Calculated properties

According to DFT (PBEsol), Sc$_{4}$PAsBiSb (P2/m) has a volume per atom of 22 A^3/atom.
According to r2SCAN+D3(BJ), TeAsCl (P6$_{3}$mc) (uniaxial strain ε = -2.4% along [1$\bar{1}$00]) has a minimum optical phonon frequency ω$_{min}$ at the Γ point (imaginary modes negative) of 24.12 cm^-1.
According to DFT (r2SCAN), ScIn$_{4}$GaN$_{6}$ (C2/m) has an E$_{f}$ of -0.3 eV per atom.
According to DFT (PBEsol), MgAg5 (F-43m) has an E$_{f}$ of 0.0 eV per atom.
According to r2SCAN+SOC, Nb$_{3}$PtN (Pmmm) has a mean density of states in a window of roughly ±0.2 eV centred on E$_{F}$ of 0.713 states/eV per atom.
According to HSE06+BSE, Al4CO4 (Cmc21) (+1% biaxial strain in the (001) plane, other dimensions held) has a refractive index at 589 nm including excitonic effects of 1.911. In the lab, unstrained Al4CO4 (orthorhombic) shows a refractive index of 2.01 (at 589 nm, greatest principal value).
According to DFT (LDA), Ca$_{2}$Ga$_{3}$Al (Cm) has an E$_{f}$ of -0.6 eV per atom.
At the r2SCAN+rVV10 level, YCd$_{2}$AsO$_{6}$ (R3) shows an E$_{f}$ of -2.0 eV per atom.